Calculated properties

| formula | symmetry | case | method | remark | result |
|---|---|---|---|---|---|
| NiPt4Fe5 | P4/mmm, No. 123 | +1.5% uniaxial strain along [001], other dimensions held | HSE12s | - | density of states within about 0.2 eV of the Fermi level 0.403 states/eV per atom; spin polarisation near the Fermi level -46.79 %; largest spin moment on one atom 3.560 μB |
| Sn3SeTe2 | P-3m1, No. 164 | P3m1 order with 17% unlike pairs | PBEsol | - | volume 29.2 Å³/atom |
| La2CrRu3P4 | P-4m2 | - | LDA+SOC | doubtful | density of states within about 0.2 eV of the Fermi level 0.724 states/eV per atom |
| ordered AgSn0.5Si0.5Te2 | P1, No. 1 | +4.5% uniaxial strain along [010] | PBEsol | doubtful: the gap is so narrow that the bands may be inverted | mean electron mass 0.54 m_e |
| SnZrHfS6 | P3m1, No. 156 | - | r2SCAN | - | volume 21.5 Å³/atom |
| Pt8Nb | I4/mmm, No. 139 | - | PET-OMat-S (machine-learned potential) | without LO-TO splitting | top optical phonon 188 cm-1 |
| FeLuSr2O6 | Fm-3m, No. 225 | +1% biaxial strain in the (001) plane | TM | not the ground state | net moment 0.30 μB/atom |
| SnMo2S8 | C2/m | - | rev-vdW-DF2 | - | calculated band gap 0.00 eV |
| CuAg | P2_1/m, No. 11 | +1.5% uniaxial strain along [001], other dimensions held | TM | - | density of states within about 0.2 eV of the Fermi level 0.316 states/eV per atom |
| PtPd2CoGe8 | C2, No. 5 | - | r2SCAN | - | calculated band gap 0.00 eV |
| Hf2Ag2ZnF14 | C2/m | - | SevenNet-l3i5 (machine-learned potential) | - | shear modulus (Hill average) 26.15 GPa; Young's modulus (Hill average) 70.02 GPa; Poisson's ratio (Hill average) 0.339; longitudinal speed of sound in a polycrystal 4.506 km/s; transverse speed of sound in a polycrystal 2.225 km/s; elastic Debye temperature 301.8 K |
| GaCrF6 | R-3, No. 148 | - | PBEsol+DMFT | - | largest lasting moment of a d shell in the paramagnet 2.943 μB; largest instantaneous moment of a d shell 3.024 μB |